First-principles data

| Compound | Space group | Case | Functional | Remark | Result |
|---|---|---|---|---|---|
| Co$_{2}$PtAl$_{3}$ | - | (110) slab, thickness ≈ 8 Å, indices referred to the ordered cell, Ru substituted for the outermost Al | PBEsol | - | E$_{vac}$ − E$_{F}$ 5.3 eV |
| Sr$_{2}$Bi$_{2}$O$_{2}$Te$_{3}$ | C2/m, #12 | neutral tellurium on the bismuth site, cell size N$_{atoms}$ = 27 | HSE06 | - | calculated largest E$_{g}$ near the Fermi energy 0.691 eV; calculated electronic gap between occupied and empty levels 0.000 eV |
| Cd$_{2}$HgTe$_{3}$ | Imm2, #44 | (010) surface, film thickness 20.7 Å | optB86b-vdW | doubtful: it includes the strain energy of another functional's geometry | E$_{surf}$ 0.4 J m-2 |
| MnZnSnSe4 | Imma | Al substituting for Zn, 1 in 4 | HSE12s | - | net spin magnetization integrated over the cell 19.54 Bohr magnetons; largest on-site spin moment 4.628 Bohr magnetons |